* MgMn2Cl6 [C2/m, #12], neutral Cu interstitial (Cu_i), 36-atom cell: rVV10 (remark: not the ground state) M_tot per cell 39 μ_B, maximum atom-resolved spin moment 4.436 μ_B